Calculated properties

We ran r2SCAN+rVV10 on the etch step HBr(g) → Br (on 1 Zr) + H (on 1 O) (HBr splitting its H-Br bond, starting over Zr and O) on fluorinated monoclinic ZrO2(-111), with 18.0 F per nm² (1.33 nm² surface cell) (remark: a surface atom is also pulled from its site; the surface is metastable, as it has a lower form; charges from the smooth valence density) and found that its Bader charge summed over all atoms from the incoming gas in the adsorbed-product configuration is 0.23 e.
When gaseous Ga(O2CH)2 (name: bis(formato)gallium) is calculated with binary-encounter-Bethe (BEB) theory on Hartree-Fock orbitals with an ωB97M-V threshold (remark: not checked against measurements), the electron-impact total ionization cross section (TICS) at 10 eV is 0.120 Å², the electron-impact total ionization cross section (TICS) at 12 eV is 0.300 Å², the electron-impact total ionization cross section (TICS) at 15 eV is 0.847 Å², the electron-impact total ionization cross section (TICS) at 20 eV is 2.51 Å², the electron-impact total ionization cross section (TICS) at 30 eV is 5.87 Å² and the electron-impact total ionization cross section (TICS) at 50 eV is 9.35 Å².
We ran transition-state theory on optB88-vdW//r2SCAN+rVV10 (no better than guessing on published processes) on the initial uptake of bis(ethylcyclopentadienyl)ruthenium after the inhibitor diethyl sulfide (100 Pa; a full layer wherever it stays) on clean Cu(111) vs. SiOCH modelled as methylated a-SiO2 with 2.8 Si-CH3/nm² and 1.4 OH/nm² (precursor gas at 10 Pa) (remark: r2SCAN+rVV10 missed its lab check on sticking probabilities; first steps on ideal surfaces, not a film's selectivity; one patch of a glass that a learned potential made; the limits are for a further step that takes 1 s or no time; the slab may have a lower form; this approach missed its lab check on selectivity; uptake on Cu(111) is rough; uptake on SiOCH may be too high) and found that its lower bound on the orders of magnitude by which uptake is faster on Cu(111) than on SiOCH at 150 °C is 9.4, its lower bound on the orders of magnitude by which uptake is faster on Cu(111) than on SiOCH at 250 °C is 9.8, its lower bound on the orders of magnitude by which uptake is faster on Cu(111) than on SiOCH at 350 °C is 7.6, its upper bound for the uptake rate on Cu(111) relative to that on SiOCH, as log10, at 150 °C is 18.1, its upper bound for the uptake rate on Cu(111) relative to that on SiOCH, as log10, at 250 °C is 13.2 and its upper bound for the uptake rate on Cu(111) relative to that on SiOCH, as log10, at 350 °C is 10.4.
We ran RPBE//rev-vdW-DF2 on the elementary step Al(CH3)Cl2* + * → AlCl2* + CH3* on Al-terminated Al3Ta(110) (remark: this method puts whole depositions too far uphill) and found that its reaction energy for separately adsorbed reactants and products is 0.54 eV.